DFT results

## Na4Mg4GaAl3H24 in P-31c
HSE06 results
calculated band gap Eg: 4.08 eV

## Na2Zn5S6 in No. 115
HSE06 results
calculated band gap Eg: 3.16 eV

## Ti8Ir4PtAu3Zn2 in No. 38
r²SCAN results
remark: the magnetic order is undecided
magnetic moment per atom: 0.00 μB per atom

## Sb3AsS4Br3Cl in No. 1
HSE06 results
calculated band gap Eg: 2.40 eV

## Na3TeF in No. 221
r²SCAN results
E_form: -1.86 eV atom⁻¹

## Y13HfGe7Se7 in No. 146
HSE06 results
calculated band gap Eg: 0.00 eV

## PbSbTeSeI in Pnma
r2SCAN+rVV10 results
volume: 33.8 Å3/atom

## TiNb7N12 in No. 25
r²SCAN results
magnetic moment per atom: 0.00 μB per atom

## Ta8Au2C7 in No. 164
r²SCAN results
volume: 12.4 Å3/atom

## Ta3S in No. 129, spin polarisation off
r2SCAN+rVV10 results
calculated band gap Eg: 0.00 eV

## Ba4PoS3 in No. 12
r2SCANh results
magnetic moment per atom: 0.00 μB per atom

## Na23Ag(CN2)12 in No. 8
DD-r2SCANH with spin-orbit coupling results
calculated band gap Eg: 5.86 eV

## iron(III) tantalate in No. 113
r²SCAN results
maximum on-site magnetic moment: 3.88 Bohr magnetons
spontaneous magnetization: 0.00 T
magnetic energy difference ΔE = E_other − EFM (lowest-energy other order): -147 meV per magnetic atom
expt.: FeTaO4 (P42/mnm): ordered moment = 2.96 μB (for Fe, 77 K)

## Ba2ZnSe3 in Pnma, (001) surface
r2SCAN+rVV10 results
surface energy σ: 0.56 J/m^2

## Na2ZnNiO4 in No. 13
r2SCAN+U results
calculated band gap Eg: 1.20 eV

## Mn4FeGeB2 in I4/mcm
r²SCAN results
magnetic moment per atom: 1.51 μB per atom

## (10-17) NiHfO3 surface in No. 148
r2SCAN+U results
surface energy σ: 1.11 J/m^2

## CsIn2Al2Sb3Te2 in P-4m2, neutral Te vacancy
r2SCAN+rVV10 results
total magnetic moment change ΔM upon vacancy formation: 0.00 Bohr magnetons

## (11-23) Fe8Ga surface in No. 148
r²SCAN results
surface energy σ: 2.42 J/m^2

## ZnGaIO6 in P2
a learned potential, on a structure that the potential relaxed and DFT didn't results
V_MLIP (MLIP-relaxed geometry, not DFT-relaxed): 10.53 Å3/atom
formation energy from a machine-learning potential on its own relaxed structure without DFT relaxation: -1.205 eV atom⁻¹
machine-learned force field energy above the hull of competing phases (MLFF-optimised geometry, not optimised by DFT): 7 meV/atom

## LiNbO2 in P63/mmc, neutral Nb vacancy, Nb-rich
r²SCAN results
formation enthalpy: 3.90 eV

## Mg2ZnBeTe4 in I-4
HSE06 with spin-orbit coupling where it matters, at 300 K results
valence-band DOS effective mass md* from HSE06: 0.99 mₑ

## NbSbO5 in Cc
r²SCAN results
volume: 14.1 Å3/atom

## MgInSnAs3 in Imm2, Ge on As's site
r2SCAN+rVV10, against HSE06's band edges results
acceptor ionization energy: 0.06 eV
distance of the deepest charge transition level from the closer band edge: 0.06 eV

## CaSnTe2 in No. 166
r2SCAN+rVV10 results
calculated minimum direct band gap: 1.32 eV

## ordered Ga0.25Al0.75N in No. 63
HSE06 results
volume: 11.1 Å3/atom

## lithium antimonate in No. 148
r²SCAN results
E_form: -1.82 eV atom⁻¹

## Ru2HfAl in Fm-3m
r²SCAN results
magnetic moment per atom: 0.00 μB per atom

## Ba2LuZrHO5 in No. 107
an estimate of Ce³⁺'s light (r2SCAN+U ΔSCF and a learned potential's force constants) results
estimated Ce³⁺ Stokes shift: 0.46 eV
estimated FWHM of each of the two Ce³⁺ emission bands at 300 K: 316 meV

## Sr2CoAlO5 in Ima2
HSE06 results
calculated band gap Eg: 2.36 eV

## Cd4Ta2O9 in P21/c, F on O's site
a hydrogen-like model (on r2SCAN's band mass) results
remark: a hydrogen-like estimate
depth of the deepest CTL from the closest band edge (HSE06 hybrid functional): 0.00 eV
EC − ED for F (HSE06): 0.00 eV

## YFe11B in No. 129
r²SCAN results
ρ_calc: 7.32 g cm⁻³
energy relative to competing phases: 64 meV/atom
atomisation energy per atom: 4.77 eV atom⁻¹
DOS(EF): 0.69 per eV per atom